DFT results

r2SCAN+rVV10 predicts that a neutral S atom on C's site in clean diamond(001)-2×1 (1.01 nm² cell) (remark: a carrier lies partly on the slab's underside; its electronic state is in doubt; the reference's carrier lies at the surface, so it depends on that one's depth) has a Bader charge of the S atom (in the third atomic layer (between the dimer rows)) of 0.46 e, a Bader charge of the S atom (in the third atomic layer (under a dimer row)) of 0.55 e, a Bader charge of the S atom (in the fourth atomic layer (between the dimer rows)) of 0.42 e, a Bader charge of the S atom (in the fourth atomic layer (under a dimer row)) of 0.50 e, a Bader charge of the S atom (in the sixth atomic layer) of 0.51 e and a Bader charge of the S atom (in the ninth atomic layer) of 0.53 e.